First-principles data

TaCoSi in No. 111 | LDA (remark: doubtful: it includes the strain energy of another functional's geometry) | formation energy -0.37 eV/atom
PbSn5Te6 in No. 12 | PBEsol | formation energy -0.29 eV/atom
YSc2GaN4 in No. 1, P1 chemical order, 50% hetero-pairs | MACE-MPA-0 (machine-learned potential) | formation energy -1.34 eV/atom
Y2Si2S7 in No. 12 | MACE-MPA-0 (machine-learned potential) | formation energy -1.16 eV/atom
Sr4Pd2Au in No. 166, R-3m chemical order, 50% hetero-pairs | PET-OMat-S (machine-learned potential) | formation energy -0.56 eV/atom
BaMn2Sn2 in No. 139 | PBEsol | formation energy -0.14 eV/atom
ordered Sn0.375Ge0.625Se in No. 8, Cm chemical order, 25% hetero-pairs | rev-vdW-DF2 | formation energy -0.32 eV/atom
CoAg2Cu in No. 123 | rSCAN (remark: doubtful: it includes the strain energy of another functional's geometry) | formation energy 0.28 eV/atom
C5H7I2N5 in No. 62 | SevenNet-0+D3(BJ) (machine-learned potential) (remark: doubtful: it relaxed to a cell whose proportions differ from the given one's by over 8%) | formation energy -0.24 eV/atom
NbAu2Zn in No. 225 | vdW-DF2 | formation energy -0.01 eV/atom
Hf10Si6C in No. 162 | PBEsol | formation energy -0.88 eV/atom
Sc5Si4 in C2/m | HSE06 | formation energy -0.82 eV/atom
V4CrMn in No. 123 | r2SCAN | formation energy -0.06 eV/atom
Zr4PtSi4 in No. 12 | HSE06 (remark: doubtful: it includes the strain energy of another functional's geometry) | formation energy -1.12 eV/atom
Pd4In3Sn3 in No. 13 | r2SCAN+D3(BJ) (remark: doubtful: it includes the strain energy of another functional's geometry) | formation energy -0.43 eV/atom
Ca4BiTe2Br in No. 67 | PET-OMat-S+D3(BJ) (machine-learned potential) | formation energy -1.54 eV/atom
SrAuBi in No. 194 | r2SCAN | formation energy -0.85 eV/atom
Pt2MoS6 in No. 12 | r2SCAN+rVV10 (remark: doubtful: it includes the strain energy of another functional's geometry) | formation energy -0.49 eV/atom
Pb2Bi2S7 in No. 74 | HSE06 (remark: doubtful: it includes the strain energy of another functional's geometry) | formation energy -0.04 eV/atom
AgCuHgSnTe4 in No. 82 | LDA (remark: doubtful: it includes the strain energy of another functional's geometry) | formation energy -0.09 eV/atom
Zr3MoC4 in No. 139 | PBEsol | formation energy -0.67 eV/atom
neptunium phosphide in No. 194 | r2SCAN-L (remark: doubtful: it relaxed to a cell whose proportions differ from the given one's by over 8%) | formation energy -1.28 eV/atom
Cs4RbAgO2Se in No. 123 | r2SCAN | formation energy -1.13 eV/atom
Ga3BN2Sb2 in No. 6 | LDA (remark: doubtful: it includes the strain energy of another functional's geometry) | formation energy -0.24 eV/atom